DFT results

Ti3CO2 [#70] was studied in r2SCAN, where its r²SCAN adsorption energy of F equals -2.376 eV.
A (2 0 -1) slab of Ba2Ti6O13 [#12] (slab: large) was studied in r2SCAN, where its r²SCAN adsorption energy of F equals -2.23 eV.
Within r2SCAN, the (411) surface of Zr4NbGa3 [I4/mcm] is found to have a r²SCAN adsorption energy of F of -2.956 eV.
Within r2SCAN, a (1 0 0) slab of Ca3Cu4 [#71] (slab: large) is found to have a r²SCAN adsorption energy of F of -3.022 eV.
Within r2SCAN, a (11-22) slab of Ti5Sn3O [#193] is found to have a r²SCAN adsorption energy of F of -2.542 eV.
Within r2SCAN, a (1 1 1) slab of TbMgCo4 [#216] is found to have a r²SCAN adsorption energy of F of -2.332 eV.
The (101) surface of TaFeSi [Pnma] was studied in r2SCAN, where its r²SCAN adsorption energy of F equals -2.114 eV.
Within r2SCAN, a (3 1 0) slab of Ti6As2O [#12] is found to have a r²SCAN adsorption energy of F of -2.835 eV.
A (1 1 2) slab of Ti4Zn3Ga [#47] (slab: large) was studied in r2SCAN, where its r²SCAN adsorption energy of F equals -2.41 eV.
Within r2SCAN, a (01-12) slab of Fe5Si [#164] is found to have a r²SCAN adsorption energy of F of -1.232 eV.
Within r2SCAN, the (001) surface of Hf4ZrC4 [I4/m] is found to have a r²SCAN adsorption energy of F of -2.51 eV.
Within r2SCAN, a (1 3 1) slab of HfTi5N5 [#8] (slab: large) is found to have a r²SCAN adsorption energy of F of -2.314 eV.